r2SCAN on rescaled PBEsol geometries gives a freestanding 1.19-nm-thick (0001)-oriented thin film of hexagonal Co (P63/mmc, #194) (6 atomic planes, ordered array of 9.6 O adatoms per nm² on the upper surface, at 300 K, current flow in the [1-100] direction) (remark: not checked against measurements; for the clean film: a lower magnetic state may have been missed) a ratio to the clean film's ballistic conductance (along the same crystal direction) of 0.826.

TASK gives W substituting for Zn, with H added, near the a-Al2O3/a-InGaZn4O7 interface (2.7 Å into the a-InGaZn4O7 from interface 1) (remark: one site in one model; one charge is only metastable; includes a wider rearrangement of the stack; an unsure charge correction; not checked against measurements) a transition level above valence band of amorphous InGaZn4O7 (+5/+4) of 3.48 eV.

ωB97M-V/SMD//B3LYP-D4 predicts that the third transition state in the aqueous oxidation of the Ge-Si bond of Ge(OH)F2-SiH3 (a cluster model of SiGe) by peracetic acid (3 further explicit waters, etchant at 1 mol/L, multistep oxidation; at this point: 2 Ge-O bonds form, O-O breaks and H transfer) has a Ge-Si Wiberg bond order (bond to the leaving group) of 0.12, an intrinsic atomic orbital charge on the central Ge of 1.06 e and an intrinsic atomic orbital charge on the leaving Si of 0.95 e.

r2SCAN gives the polar Pca2₁ phase of HfO2 with 6.25 cat.% Sc and compensating vacancies on 1.56% of O sites (Hf30Sc2O63 SQS (one configuration), (001) film strained biaxially by +2%, collective polarization reversal with role reversal of polar and spacer layers) (remark: the same calculation in r2SCAN+rVV10 missed its lab check; real films switch at far lower fields) an intrinsic coercive field from the path's steepest slope (forward) of 37.7 MV/cm and an intrinsic coercive field from the path's steepest slope (backward) of 32.4 MV/cm.